Crystal & Symmetry & System & Functional & Remark & Result \\
\hline
KCdFCl2 & P21/m & neutral H interstitial, 30-atom cell & PBEsol+D3(BJ) & - & calculated maximum gap around the Fermi energy 2.647 eV; calculated E$_{gap}$ (HOMO-LUMO) 0.349 eV \\
(001) TaSi surface & P2$_1$3 & 5.0 Å slab & DFT-r2SCAN & - & density of states within about 0.2 eV of the Fermi energy 0.609 states/eV per atom \\
SnGaHf$_4$N$_2$ & P$\bar{6}$m2 & tantalum replacing hafnium (site 2 of 2), 1 out of 16 & r2SCAN+SOC & doubtful: it includes the strain energy of another functional's geometry & energy of substitution 1.14 eV \\
Rh$_4$MnTi$_3$ & P4/mmm & neutral titanium-site vacancy (next to 4 Mn, 8 Rh and 2 Ti), 32-site supercell & DFT-r2SCAN & not the ground state & density of states within about 0.4 eV of the Fermi energy 0.666 states/eV per atom; spin polarization around the Fermi energy -2.73 %; total magnetic moment per cell 18.14 μ_B; maximum site-projected spin moment 4.024 μ_B \\
YNiGe2 & Cmcm & - & DFT-r2SCAN & - & density of states within about 0.2 eV of the Fermi energy 0.376 states/eV per atom \\
AuPd$_2$Ca$_3$ & P4/mmm & - & DFT (LDA) & doubtful: it includes the strain energy of another functional's geometry & enthalpy of formation -0.69 eV atom⁻¹ \\
(11$\bar{2}$0) Sc$_2$GeTe surface & R3m & 9.9 Å slab & MS-B86bl & - & work function 3.77 eV \\
CuSrSF & P4/nmm & bismuth replacing sulfur, 1 out of 8 & WC & doubtful: it includes the strain energy of another functional's geometry & energy of substitution 3.05 eV \\
GaAg$_2$Mg$_6$ & P$\bar{3}$m1 & neutral magnesium-site vacancy (next to 3 Ag, 1 Ga and 10 Mg), 36-site supercell & OFR2 & - & density of states within about 0.4 eV of the Fermi energy 0.312 states/eV per atom \\
(110) Rh$_5$Y$_4$Sr surface & P4/mmm & 4.8 Å slab & DFT-HSE06 & - & calculated E$_{gap}$ 0.00 eV \\
(100) NiPdPtCo surface & I$\bar{4}$m2 & 3.8 Å slab & SOGGA & - & density of states within about 0.2 eV of the Fermi energy 1.572 states/eV per atom; spin polarization around the Fermi energy -72.26 %; maximum site-projected spin moment 2.023 μ_B \\
AlGaBaTe$_4$ & P4/nbm & - & DFT-PBEsol & - & Debye characteristic temperature from elastic data 168.0 K \\
ZnO & R3m & N substituting for O (site 3 of 4), 25% N & DFT-PBEsol & doubtful & total magnetic moment per cell 0.237 μ_B; maximum site-projected spin moment 0.144 μ_B \\
In$_2$Hf & Cmmm & - & rMS-RPBEl & doubtful: it includes the strain energy of another functional's geometry & enthalpy of formation -0.19 eV atom⁻¹ \\
KMgTlSiTe4 & I222 & Ga substituting for Mg, 1 in 4 & mBEEF & doubtful: it includes the strain energy of another functional's geometry & energy of substitution 2.03 eV \\
InSiO$_3$ & P$\bar{3}$1m & - & r2SCAN+D4 & - & cell volume per atom 13.2 Å³ per atom \\
KMg2Cd2As3 & R-3m & (11-20) surface, 8.8 Å film & DFT-r2SCAN & - & calculated E$_{gap}$ 1.35 eV \\
AuCo$_4$Sc & F$\bar{4}$3m & gallium replacing gold, 1 out of 4 & DFT-r2SCAN & doubtful & total magnetic moment per cell 24.26 μ_B \\
(10$\bar{1}$1) Sn$_6$GaIn$_8$ surface & R$\bar{3}$ & 13.6 Å slab & DFT-HSE06 & - & density of states within about 0.2 eV of the Fermi energy 0.382 states/eV per atom \\
(10$\bar{1}$0) Cu$_5$Au surface & P$\bar{6}$2m & 7.8 Å slab & r2SCAN+SOC & - & work function 4.42 eV \\
Zn$_3$AgLa$_4$ & P4/mmm & palladium replacing silver, 1 out of 4 & r2SCAN+D3(BJ)-ATM+SOC & - & density of states within about 0.4 eV of the Fermi energy 0.896 states/eV per atom \\
Pb$_2$ZnPt$_3$ & Cmcm & - & DFT-PBEsol & - & density of states within about 0.4 eV of the Fermi energy 0.375 states/eV per atom; VRH shear modulus G 30.54 GPa; VRH-averaged elastic modulus E 84.50 GPa; maximum phonon frequency at Γ (simulation cell) 224.6 cm-1; Poisson's ratio from the Hill-averaged bulk and shear moduli 0.383; speed of sound (longitudinal, polycrystalline) 3.281 km/s \\
Ba2LaCu3O7 & P4mm & C substituting for O (site 3 of 4), 1 in 28 & DFT-PBEsol & - & density of states within about 0.4 eV of the Fermi energy 0.429 states/eV per atom \\
Fe3Ni8 & C2/m & (110) surface, 9.5 Å film & HSE12s & - & calculated E$_{gap}$ 0.00 eV \\
Cu2InGaTe4 & I-42m & Al substituting for In, 1 in 4 & rev-vdW-DF2 & - & calculated E$_{gap}$ (HOMO-LUMO) 0.000 eV \\
(010) In$_2$ZnAg$_2$S$_5$ surface & Cm & 4.0 Å slab & DFT-HSE06 & - & calculated direct band gap 2.428 eV \\
Ta$_2$PtSe$_6$ & C2/m & two-dimensional structure, 1-layer & HSE06+D3(BJ) & doubtful: it includes the strain energy of another functional's geometry & enthalpy of formation -0.61 eV atom⁻¹ \\
Rb2PdAgF6 & I4/mmm & neutral Ag interstitial, 30-atom cell & DFT-PBEsol & - & density of states within about 0.4 eV of the Fermi energy 0.222 states/eV per atom \\
Zr6AlTe2 & P31m & neutral Zr-on-Te antisite, 27-atom cell & DFT-r2SCAN & - & mean outward displacement of first-shell atoms from the defect site 0.000 Å; max. displacement of host atoms 0.174 Å \\
Ag$_4$Au$_4$Pd & I4/mmm & - & DFT-PBEsol & - & calculated E$_{gap}$ 0.00 eV \\
Ti4VC2N3 & R3m & Sn substituting for Ti (site 1 of 4), 1 in 16 & DFT-HSE06 & - & density of states within about 0.4 eV of the Fermi energy 0.267 states/eV per atom \\
(101) Al$_5$Pt$_4$Rh surface & P4/m & 11.3 Å slab & DFT-PBEsol & - & density of states within about 0.2 eV of the Fermi energy 0.429 states/eV per atom \\